Calculated properties

| compound | case | functional | remark | result |
|---|---|---|---|---|
| Si(100)-p(2×2), bare, with buckled dimers | reaction Zr(NEtMe)4 → Zr(NEtMe)3* + NEtMe* (dissociative adsorption), simulation cell of area 1.18 nm² | HSE06-D3(BJ)//r2SCAN+rVV10 | r2SCAN+rVV10 missed its lab check on barriers; a higher saddle may lie on the way; crowded by its periodic images; the saddle covers only a later part of the step | intrinsic activation energy (adsorbed state to transition state) 1.32 eV; E(TS) − E(separated reactants) -3.12 eV |
| (101) surface of α-cristobalite SiO2 with 4.9 Q³ silanols per nm² | reaction O-H* + O-AlMe2* → (O)2AlMe* + CH4 (later ligand exchange; following O-H* + AlMe3 → O-AlMe2* + CH4; the grafted Al is bonded to one O and one OH of the surface), simulation cell of area 1.63 nm² | HSE06-D3(BJ)//r2SCAN+rVV10 with a CCSD(T) cluster correction | r2SCAN+rVV10 missed its lab check on barriers | activation energy 0.75 eV; E_a,rev (from adsorbed products) 1.66 eV |